Compound & Space group & System & Theory & Near-Fermi-level density of states (DOS, window half-width ≈ 0.2 eV) [states/eV per atom] \\
\hline
InBAs2 & R3m, No. 160 & using the InBP2 cell parameters & rSCAN & 0.089 \\
TiTaRu4 & F-43m, No. 216 & - & revTPSS & 1.266 \\